Computed values

Task: estimate the HSE06 result for Ti2MoHf2S5Se5 (Cm, monoclinic) (remark: doubtful: it includes the strain energy of another functional's geometry).
Answer: formation energy -1.28 eV/atom

Task: estimate the HSE06 result for ordered Sr1.5Ca1.5Sn5 (C2, monoclinic).
Answer: calculated band gap 0.00 eV

Task: estimate the evGW@r2SCAN result for a neutral oxygen-site vacancy (site 1 of 2) in W2SrO6 (C2/m, monoclinic) (cell size N_atoms = 27).
Answer: calculated widest gap near the Fermi level 2.372 eV and calculated gap between filled and empty levels 2.372 eV

Q: What does r2SCAN give for UHf3N4 (Pm-3m, cubic)?
A: The volume is 12.2 Å³/atom.

Q: What does HSE06 give for Ba3Sr3BiSb2Cl3 (Cm) (remark: doubtful)?
A: The electron effective mass is 0.45 m_e.

Q: What does HSE06 give for a neutral vanadium antisite on the strontium site in V2Ni2SrO8 (R-3, rhombohedral) (cell size N_atoms = 52) (remark: doubtful)?
A: The calculated widest gap near the Fermi level is 2.433 eV.

Task: estimate the CAM-B3LYP result for Br substituting for I in Cs2ThI6 (P-3m1) (1 in 18).
Answer: calculated widest gap near the Fermi level 6.958 eV and calculated gap between filled and empty levels 6.958 eV

Q: What does BLYP give for SnNiBaGe2 (Fmm2, orthorhombic)?
A: The density of states within about 0.4 eV of the Fermi level is 0.422 states/eV per atom.

Q: What does r2SCAN+SOC give for the (101) Ti2La3N6 surface (I4/mmm, tetragonal) (d_slab = 11.6 Å)?
A: The work function is 4.16 eV.

Task: estimate the r2SCAN result for a neutral lithium-site vacancy (12-fold site) in AuLi7N2 (Cmmm, orthorhombic) (cell size N_atoms = 40).
Answer: mean outward shift of the defect site's first shell of neighbours -0.001 Å and largest shift of a host atom 0.249 Å

Task: estimate the r2SCAN+rVV10 result for a gallium substitutional on silicon (site 2 of 2) in ordered Sn1.5Si1.5N4 (C2, monoclinic) (site fraction 1/6).
Answer: net spin moment of the cell 1 μB and largest spin moment on one atom 0.130 μB

Q: What does r2SCAN give for the (010) MoNaO3F surface (P2_1/m, monoclinic) (d_slab = 3.7 Å)?
A: The surface energy is 0.36 J/m2.

Task: estimate the r2SCAN result for a neutral Zn vacancy (next to 3 Si) in Ca2Zn2SiGe (P-6m2) (24-atom cell).
Answer: density of states within about 0.4 eV of the Fermi level 0.234 states/eV per atom

Q: What does BEEF-vdW give for SrCuIn3 (I4mm)?
A: The density of states within about 0.4 eV of the Fermi level is 0.433 states/eV per atom.

Task: estimate the HSE06 result for a neutral S vacancy in HgIn2S4 (Fd-3m) (28-atom cell, from the pure elements).
Answer: formation energy 1.56 eV

Task: estimate the PET-OMAD-S (machine-learned potential) result for Al2Au8Y (C2/m, monoclinic).
Answer: shear modulus (Hill average) 21.48 GPa, Young's modulus (Hill average) 60.71 GPa, Poisson's ratio (Hill average) 0.413, longitudinal speed of sound in a polycrystal 3.140 km/s, transverse speed of sound in a polycrystal 1.208 km/s and elastic Debye temperature 156.7 K

Task: estimate the r2SCAN result for ZnNi5Pt6 (Immm, orthorhombic) (remark: doubtful).
Answer: volume 13.3 Å³/atom

Task: estimate the SOGGA result for As substituting for Se (site 1 of 3) in Hg2Zn6S5Se3 (R3m) (1 in 9) (remark: doubtful: it includes the strain energy of another functional's geometry).
Answer: substitution energy 1.90 eV

Q: What does HSE06 give for a (001) film of Y2MgSe3 (thickness ≈ 9 Å, indices referred to the ordered cell, Lu substituted for the outermost Y)?
A: The density of states within about 0.2 eV of the Fermi level is 0.518 states/eV per atom.

Q: What does PBEsol give for a neutral manganese-site vacancy (next to 2 Co, 4 Fe and 2 Mn) in CoFe4Mn3 (C2/m, monoclinic) (cell size N_atoms = 32) (remark: doubtful)?
A: The density of states within about 0.4 eV of the Fermi level is 1.251 states/eV per atom, the spin polarisation near the Fermi level is 22.93 %, the net spin moment of the cell is 46.29 μB and the largest spin moment on one atom is 2.391 μB.

Q: What does r2SCAN give for TiTa2Nb3Ge3 (R3)?
A: The formation energy is -0.03 eV/atom.

Q: What does TM give for ordered InAs0.5Sb0.5 (Pmc2_1, orthorhombic)?
A: The calculated gap between filled and empty levels is 0.000 eV.

Q: What does EAM (force field) give for TiTa2W4 (C2/m) (remark: without LO-TO splitting)?
A: The highest zone-center phonon is 276 cm-1.

Task: estimate the HSE06 result for a sulfur substitutional on selenium in In2AgPSe2 (I-4m2, tetragonal) (site fraction 1/10).
Answer: lattice constant a 4.191 Å, lattice constant c 18.54 Å, mean distance from the doped site to its 4 nearest neighbours 2.533 Å and change in volume per atom -0.870 %

Q: What does r2SCAN give for an iron substitutional on gold in AlAu (Pnma, orthorhombic) (12.5% Fe-doped) (remark: doubtful)?
A: The net spin moment of the cell is 1.817 μB.

Q: What does r2SCAN give for a neutral gold-site vacancy (site 4 of 4) in Al3Au8La3 (P-1, triclinic) (cell size N_atoms = 28)?
A: The density of states within about 0.4 eV of the Fermi level is 0.514 states/eV per atom.

Task: estimate the optPBE-vdW result for the (11-20) surface of In2S3 (R-3c) (9.9 Å film).
Answer: ionization potential 6.36 eV

Task: estimate the r2SCAN+rVV10 result for the (10-10) Cu3Co2Ti3 surface (P-62m, hexagonal) (d_slab = 16.8 Å).
Answer: surface energy 2.96 J/m2

Task: estimate the r2SCAN result for a neutral magnesium-site vacancy in Pt5Mg2Sb (Pbam, orthorhombic) (cell size N_atoms = 32).
Answer: density of states within about 0.4 eV of the Fermi level 0.304 states/eV per atom

Task: estimate the M11-L result for AlCo2Si2 (P-3m1, trigonal).
Answer: density of states within about 0.4 eV of the Fermi level 0.347 states/eV per atom

Q: What does r2SCAN+SOC give for a neutral bismuth antisite on the tellurium site (site 1 of 2) in Bi3Sc8AsTe4 (R-3m, rhombohedral) (cell size N_atoms = 32)?
A: The density of states within about 0.4 eV of the Fermi level is 0.522 states/eV per atom.

Task: estimate the MACE-MPA-0 (machine-learned potential) result for a silver substitutional on cadmium (site 3 of 4) in Zn4Cd4Se7Te (P3m1, trigonal) (site fraction 1/12).
Answer: substitution energy 0.67 eV